DFT results

LDA gives TaW₄ intermetallic in I4/m a 1/α at 30.4 nm (TDDFT) of 8.9 nm, a 1/α at 58.4 nm (TDDFT) of 6.0 nm, a TD-DFT reflectivity R at λ = 30.4 nm of 1.89 % and a TD-DFT reflectivity R at λ = 58.4 nm of 44.9 %.
LDA predicts that NbRhB in Pnma has a 1/α at 30.4 nm (TDDFT) of 7.7 nm, a 1/α at 58.4 nm (TDDFT) of 6.3 nm, a TD-DFT reflectivity R at λ = 30.4 nm of 4.24 % and a TD-DFT reflectivity R at λ = 58.4 nm of 24.9 %.
LDA gives V₂CP MAX phase a 1/α at 30.4 nm (TDDFT) of 18.2 nm, a 1/α at 58.4 nm (TDDFT) of 8.0 nm, a TD-DFT reflectivity R at λ = 30.4 nm of 0.46 % and a TD-DFT reflectivity R at λ = 58.4 nm of 36.0 %.
LDA gives the potassium lithium aluminum chloride K₂LiAlCl₆ in Fm3̄m a 1/α at 30.4 nm (TDDFT) of 103.2 nm, a 1/α at 58.4 nm (TDDFT) of 10.7 nm, a TD-DFT reflectivity R at λ = 30.4 nm of 0.55 %, a TD-DFT reflectivity R at λ = 58.4 nm of 7.0 % and a ratio of the absorption depth at 30.4 nm to that at 58.4 nm of 9.6.
LDA gives BeHSCl in Cc a 1/α at 30.4 nm (TDDFT) of 293.6 nm, a 1/α at 58.4 nm (TDDFT) of 13.5 nm, a TD-DFT reflectivity R at λ = 30.4 nm of 0.28 %, a TD-DFT reflectivity R at λ = 58.4 nm of 10.6 % and a ratio of the absorption depth at 30.4 nm to that at 58.4 nm of 21.7.
LDA predicts that Li₂SeCl₆ in P1 has a 1/α at 30.4 nm (TDDFT) of 333.8 nm, a 1/α at 58.4 nm (TDDFT) of 10.9 nm, a TD-DFT reflectivity R at λ = 30.4 nm of 0.30 %, a TD-DFT reflectivity R at λ = 58.4 nm of 9.9 % and a ratio of the absorption depth at 30.4 nm to that at 58.4 nm of 30.7.
LDA gives americium(III) chloride in P6₃/m a 1/α at 30.4 nm (TDDFT) of 36.5 nm, a 1/α at 58.4 nm (TDDFT) of 10.6 nm, a TD-DFT reflectivity R at λ = 30.4 nm of 0.59 %, a TD-DFT reflectivity R at λ = 58.4 nm of 7.3 % and a ratio of the absorption depth at 30.4 nm to that at 58.4 nm of 3.4.
LDA predicts that VW₄ intermetallic in I4/m has a 1/α at 30.4 nm (TDDFT) of 12.8 nm, a 1/α at 58.4 nm (TDDFT) of 5.8 nm, a TD-DFT reflectivity R at λ = 30.4 nm of 1.09 % and a TD-DFT reflectivity R at λ = 58.4 nm of 43.0 %.
r²SCAN predicts that ZrIrSi in Pnma has a 1/α at 30.4 nm (TDDFT) of 9.7 nm, a 1/α at 58.4 nm (TDDFT) of 11.4 nm, a TD-DFT reflectivity R at λ = 30.4 nm of 2.95 % and a TD-DFT reflectivity R at λ = 58.4 nm of 17.2 %.
r²SCAN predicts that OsRhIr₆ intermetallic in Fm3̄m has a 1/α at 30.4 nm (TDDFT) of 15.1 nm, a 1/α at 58.4 nm (TDDFT) of 3.5 nm, a TD-DFT reflectivity R at λ = 30.4 nm of 2.74 % and a TD-DFT reflectivity R at λ = 58.4 nm of 29.8 %.
LDA predicts that TcRu2RhB6 in P-6m2 has a 1/α at 30.4 nm (TDDFT) of 20.7 nm, a 1/α at 58.4 nm (TDDFT) of 5.3 nm, a TD-DFT reflectivity R at λ = 30.4 nm of 1.06 % and a TD-DFT reflectivity R at λ = 58.4 nm of 35.1 %.
LDA predicts that Ir2H in P-31m has a 1/α at 30.4 nm (TDDFT) of 14.0 nm, a 1/α at 58.4 nm (TDDFT) of 4.1 nm, a TD-DFT reflectivity R at λ = 30.4 nm of 2.22 % and a TD-DFT reflectivity R at λ = 58.4 nm of 30.0 %.
LDA predicts that the rubidium gadolinium sulfide RbGdS₂ in R3̄m has a 1/α at 30.4 nm (TDDFT) of 34.0 nm, a 1/α at 58.4 nm (TDDFT) of 14.1 nm, a TD-DFT reflectivity R at λ = 30.4 nm of 0.69 %, a TD-DFT reflectivity R at λ = 58.4 nm of 3.9 % and a ratio of the absorption depth at 30.4 nm to that at 58.4 nm of 2.4.
r²SCAN gives the lithium magnesium sulfide Li₂Mg₂S₃ in R3̄m a 1/α at 30.4 nm (TDDFT) of 616.8 nm, a 1/α at 58.4 nm (TDDFT) of 26.5 nm, a TD-DFT reflectivity R at λ = 30.4 nm of 0.12 %, a TD-DFT reflectivity R at λ = 58.4 nm of 6.5 % and a ratio of the absorption depth at 30.4 nm to that at 58.4 nm of 23.3.
LDA gives the lithium barium phosphide LiBaP in P4/nmm a 1/α at 30.4 nm (TDDFT) of 101.6 nm, a 1/α at 58.4 nm (TDDFT) of 12.5 nm, a TD-DFT reflectivity R at λ = 30.4 nm of 0.31 %, a TD-DFT reflectivity R at λ = 58.4 nm of 5.6 % and a ratio of the absorption depth at 30.4 nm to that at 58.4 nm of 8.1.
LDA gives the magnesium beryllium boride MgBeB₄ in Cmmm a 1/α at 30.4 nm (TDDFT) of 78.1 nm, a 1/α at 58.4 nm (TDDFT) of 14.1 nm, a TD-DFT reflectivity R at λ = 30.4 nm of 0.46 % and a TD-DFT reflectivity R at λ = 58.4 nm of 23.2 %.
LDA gives Al3PS6 in R-3 a 1/α at 30.4 nm (TDDFT) of 304.9 nm, a 1/α at 58.4 nm (TDDFT) of 16.9 nm, a TD-DFT reflectivity R at λ = 30.4 nm of 0.33 %, a TD-DFT reflectivity R at λ = 58.4 nm of 14.3 % and a ratio of the absorption depth at 30.4 nm to that at 58.4 nm of 18.1.
r²SCAN predicts that spinel GeSi₂N₄ has a 1/α at 30.4 nm (TDDFT) of 23.6 nm, a 1/α at 58.4 nm (TDDFT) of 5.3 nm, a TD-DFT reflectivity R at λ = 30.4 nm of 1.49 % and a TD-DFT reflectivity R at λ = 58.4 nm of 39.2 %.
LDA gives CoIrBeB2 in P4/nmm a 1/α at 30.4 nm (TDDFT) of 20.8 nm, a 1/α at 58.4 nm (TDDFT) of 5.8 nm, a TD-DFT reflectivity R at λ = 30.4 nm of 1.65 % and a TD-DFT reflectivity R at λ = 58.4 nm of 33.0 %.
r²SCAN predicts that BaLi₂SiS₄ in I4̄2m has a 1/α at 30.4 nm (TDDFT) of 160.4 nm, a 1/α at 58.4 nm (TDDFT) of 12.7 nm, a TD-DFT reflectivity R at λ = 30.4 nm of 0.28 %, a TD-DFT reflectivity R at λ = 58.4 nm of 9.3 % and a ratio of the absorption depth at 30.4 nm to that at 58.4 nm of 12.6.
LDA predicts that the niobium molybdenum boride NbMoB₂ in Amm2 has a 1/α at 30.4 nm (TDDFT) of 7.8 nm, a 1/α at 58.4 nm (TDDFT) of 6.7 nm, a TD-DFT reflectivity R at λ = 30.4 nm of 2.91 % and a TD-DFT reflectivity R at λ = 58.4 nm of 36.0 %.
LDA gives RbAlCl4 in Fddd a 1/α at 30.4 nm (TDDFT) of 145.3 nm, a 1/α at 58.4 nm (TDDFT) of 13.0 nm, a TD-DFT reflectivity R at λ = 30.4 nm of 0.29 %, a TD-DFT reflectivity R at λ = 58.4 nm of 5.3 % and a ratio of the absorption depth at 30.4 nm to that at 58.4 nm of 11.2.
LDA predicts that lanthanum pentaphosphide in P2₁/m has a 1/α at 30.4 nm (TDDFT) of 92.9 nm, a 1/α at 58.4 nm (TDDFT) of 17.5 nm, a TD-DFT reflectivity R at λ = 30.4 nm of 0.44 %, a TD-DFT reflectivity R at λ = 58.4 nm of 6.8 % and a ratio of the absorption depth at 30.4 nm to that at 58.4 nm of 5.3.
LDA gives WRu2B5 in P3m1 a 1/α at 30.4 nm (TDDFT) of 22.8 nm, a 1/α at 58.4 nm (TDDFT) of 5.6 nm, a TD-DFT reflectivity R at λ = 30.4 nm of 0.99 % and a TD-DFT reflectivity R at λ = 58.4 nm of 39.1 %.
LDA gives HfN in P63/mmc a 1/α at 30.4 nm (TDDFT) of 5.3 nm, a 1/α at 58.4 nm (TDDFT) of 6.8 nm, a TD-DFT reflectivity R at λ = 30.4 nm of 5.49 % and a TD-DFT reflectivity R at λ = 58.4 nm of 19.3 %.
LDA predicts that IrPt2B3 in P-3m1 has a 1/α at 30.4 nm (TDDFT) of 13.7 nm, a 1/α at 58.4 nm (TDDFT) of 5.4 nm, a TD-DFT reflectivity R at λ = 30.4 nm of 2.2 % and a TD-DFT reflectivity R at λ = 58.4 nm of 28.7 %.
r²SCAN gives the hafnium osmium boride HfOs₃B in Pm3̄m a 1/α at 30.4 nm (TDDFT) of 10.7 nm, a 1/α at 58.4 nm (TDDFT) of 4.9 nm, a TD-DFT reflectivity R at λ = 30.4 nm of 2.33 % and a TD-DFT reflectivity R at λ = 58.4 nm of 39.7 %.
r²SCAN predicts that OsIr₄PtBe₄ intermetallic in P4/mmm has a 1/α at 30.4 nm (TDDFT) of 16.7 nm, a 1/α at 58.4 nm (TDDFT) of 4.9 nm, a TD-DFT reflectivity R at λ = 30.4 nm of 1.91 % and a TD-DFT reflectivity R at λ = 58.4 nm of 30.7 %.
LDA gives lithium disulfide in P4₂/mnm a 1/α at 30.4 nm (TDDFT) of 616.5 nm, a 1/α at 58.4 nm (TDDFT) of 27.2 nm, a TD-DFT reflectivity R at λ = 30.4 nm of 0.10 %, a TD-DFT reflectivity R at λ = 58.4 nm of 4.6 % and a ratio of the absorption depth at 30.4 nm to that at 58.4 nm of 22.7.
LDA gives the lithium magnesium chloride Li₂MgCl₄ in Cmmm a 1/α at 30.4 nm (TDDFT) of 428.1 nm, a 1/α at 58.4 nm (TDDFT) of 11.7 nm, a TD-DFT reflectivity R at λ = 30.4 nm of 0.24 %, a TD-DFT reflectivity R at λ = 58.4 nm of 8.8 % and a ratio of the absorption depth at 30.4 nm to that at 58.4 nm of 36.6.
r²SCAN gives lithium chloride in P6₃/mmc a 1/α at 30.4 nm (TDDFT) of 351.3 nm, a 1/α at 58.4 nm (TDDFT) of 12.1 nm, a TD-DFT reflectivity R at λ = 30.4 nm of 0.27 %, a TD-DFT reflectivity R at λ = 58.4 nm of 8.4 % and a ratio of the absorption depth at 30.4 nm to that at 58.4 nm of 29.1.
LDA predicts that Ra2BeCl6 in Fm-3m has a 1/α at 30.4 nm (TDDFT) of 147.0 nm, a 1/α at 58.4 nm (TDDFT) of 7.0 nm, a TD-DFT reflectivity R at λ = 30.4 nm of 0.44 %, a TD-DFT reflectivity R at λ = 58.4 nm of 21.1 % and a ratio of the absorption depth at 30.4 nm to that at 58.4 nm of 21.0.